formula; symmetry; system; functional; E_strained − E_unstrained [meV per atom]; uniaxial stress σ (positive in tension) [GPa]
BaNbP2O8; C2/m; uniaxial strain ∥ [100]: +2.25%, transverse dimensions constant; r2SCAN meta-GGA; 1.601; 1.605